Computed values

Formula & Space group & Functional & Energy of mixing from Li4Mg2SiGeO8 and Li4Zn2SiGeO8 in the Pm structure [meV/atom] \\
\hline
Li₄MgZnSiGeO₈ & #6 & vdW-DF & 0.202 \\